Calculated properties

Q: What does GGA-PBE give for orthorhombic SnInNi3 in Pnma?
A: The largest local magnetic moment (spin contribution) is 0.000 μ_B.

Task: estimate the PBE+U result for tetragonal Mn2K3CsF12 in P-4m2.
Answer: largest local magnetic moment (spin contribution) 2.970 μ_B

Q: What does r²SCAN give for orthorhombic MnCuAsO4 in Pnma?
A: The largest local magnetic moment (spin contribution) is 4.550 μ_B.

Q: What does r²SCAN give for MnP-type FeAs in Pnma (at 10 GPa)?
A: The largest local magnetic moment (spin contribution) is 1.612 μ_B.
Experimentally, FeAs (MnP type, Pnma) at ambient pressure has an ordered moment of 0.5 μB (for Fe, double helix magnetic order).